Task: estimate the DFT-r2SCAN result for LaCoNiP2 [I-4m2].
Answer: site-resolved magnetic moment (La) 0.03 μ_B, site-resolved magnetic moment (Co) 1.20 μ_B, site-resolved magnetic moment (Ni) 0.38 μ_B and site-resolved magnetic moment (P) 0.04 μ_B